Calculated properties

Q: What does time-dependent r²SCAN give for TcIr4PtBe4 [P4/mmm]?
A: The main EELS peak energy (TDDFT) is 28.6 eV.

Task: estimate the r²SCAN+rVV10 result for SrSiS3 [Cmce].
Answer: formation energy from the elements -1.49 eV atom⁻¹

Task: estimate the PBEsol result for KZr3C2O2 [P3m1].
Answer: cell volume per atom 13.5 Å³ per atom

Task: estimate the PBEsol result for TaSiTe [P4/nmm].
Answer: formation energy from the elements -0.43 eV atom⁻¹